Computed values

crystal, space group, theory, result
orthorhombic Sr3Zn4, "Cmcm, #63", r2SCAN meta-GGA, Sr 4d partial density of states at the Fermi level per eV per Sr atom 0.92; Zn 3d partial density of states at the Fermi level per eV per Zn atom 0.007
NiAu2Sb6, P-31m, r²SCAN+rVV10, Ni 3d partial density of states at the Fermi level per eV per Ni atom 0.45; Au 5d partial density of states at the Fermi level per eV per Au atom 0.13; Sb 5s partial density of states at the Fermi level per eV per Sb atom 0.057; Sb 5p partial density of states at the Fermi level per eV per Sb atom 0.35
trigonal LiCeCu2P2, "P-3m1, #164", r2SCAN meta-GGA, Ce 5d partial density of states at the Fermi level per eV per Ce atom 0.059; Ce 4f partial density of states at the Fermi level per eV per Ce atom 1.40; Cu 3d partial density of states at the Fermi level per eV per Cu atom 0.013; P 3p partial density of states at the Fermi level per eV per P atom 0.015
orthorhombic BaPdP2, "Amm2, #38", r²SCAN+rVV10, Ba 5d partial density of states at the Fermi level per eV per Ba atom 0.29; Pd 4d partial density of states at the Fermi level per eV per Pd atom 0.35; P 3p partial density of states at the Fermi level per eV per P atom 0.59
orthorhombic CoNiCuGe2, "Pmma, #51", r2SCAN meta-GGA, Co 3d partial density of states at the Fermi level per eV per Co atom 0.69; Ni 3d partial density of states at the Fermi level per eV per Ni atom 0.50; Cu 3d partial density of states at the Fermi level per eV per Cu atom 0.11; Ge 4s partial density of states at the Fermi level per eV per Ge atom 0.033; Ge 4p partial density of states at the Fermi level per eV per Ge atom 0.28
hexagonal Hf6NbBi2, "P-62m, #189", r2SCAN meta-GGA, Hf 5d partial density of states at the Fermi level per eV per Hf atom 0.90; Nb 4d partial density of states at the Fermi level per eV per Nb atom 0.79; Bi 6s partial density of states at the Fermi level per eV per Bi atom 0.007; Bi 6p partial density of states at the Fermi level per eV per Bi atom 0.11
orthorhombic BaMg2Ir, "Cmcm, #63", r2SCAN meta-GGA, Ba 5d partial density of states at the Fermi level per eV per Ba atom 0.77; Ir 5d partial density of states at the Fermi level per eV per Ir atom 0.51
tetragonal Y2MnPt3Si4, "P-4m2, #115", r2SCAN meta-GGA, Y 4d partial density of states at the Fermi level per eV per Y atom 0.36; Mn 3d partial density of states at the Fermi level per eV per Mn atom 0.34; Pt 5d partial density of states at the Fermi level per eV per Pt atom 0.13; Si 3p partial density of states at the Fermi level per eV per Si atom 0.19
cubic CaLaPdZn, "F-43m, #216", r2SCAN meta-GGA, Ca 3d partial density of states at the Fermi level per eV per Ca atom 0.41; La 5d partial density of states at the Fermi level per eV per La atom 1.11; La 4f partial density of states at the Fermi level per eV per La atom 0.13; Pd 4d partial density of states at the Fermi level per eV per Pd atom 0.17; Zn 3d partial density of states at the Fermi level per eV per Zn atom 0.009
monoclinic Co2GeP, "P21/c, #14", r2SCAN meta-GGA, Co 3d partial density of states at the Fermi level per eV per Co atom 0.24; Ge 4s partial density of states at the Fermi level per eV per Ge atom 0.016; Ge 4p partial density of states at the Fermi level per eV per Ge atom 0.062; P 3p partial density of states at the Fermi level per eV per P atom 0.087
orthorhombic Cu5Ag, "Cmmm, #65", r2SCAN meta-GGA, Cu 3d partial density of states at the Fermi level per eV per Cu atom 0.099; Ag 4d partial density of states at the Fermi level per eV per Ag atom 0.059
hexagonal Mn2Cu3Sb4, "P63/mmc, #194", r2SCAN meta-GGA, Mn 3d partial density of states at the Fermi level per eV per Mn atom 0.36; Cu 3d partial density of states at the Fermi level per eV per Cu atom 0.075; Sb 5s partial density of states at the Fermi level per eV per Sb atom 0.030; Sb 5p partial density of states at the Fermi level per eV per Sb atom 0.28
tetragonal Ce2Sb, "I4/mmm, #139", r²SCAN+rVV10, Ce 5d partial density of states at the Fermi level per eV per Ce atom 0.81; Ce 4f partial density of states at the Fermi level per eV per Ce atom 0.99; Sb 5s partial density of states at the Fermi level per eV per Sb atom 0.007; Sb 5p partial density of states at the Fermi level per eV per Sb atom 0.089
SrIr3, R-3m, r2SCAN meta-GGA, Sr 4d partial density of states at the Fermi level per eV per Sr atom 0.20; Ir 5d partial density of states at the Fermi level per eV per Ir atom 1.16
rhombohedral Sr2Ag15Zn2, "R-3m, #166", r2SCAN meta-GGA, Sr 4d partial density of states at the Fermi level per eV per Sr atom 0.48; Ag 4d partial density of states at the Fermi level per eV per Ag atom 0.041; Zn 3d partial density of states at the Fermi level per eV per Zn atom 0.004
tetragonal Y4Ir3Au, "P4/mmm, #123", r2SCAN meta-GGA, Y 4d partial density of states at the Fermi level per eV per Y atom 0.37; Ir 5d partial density of states at the Fermi level per eV per Ir atom 0.48; Au 5d partial density of states at the Fermi level per eV per Au atom 0.095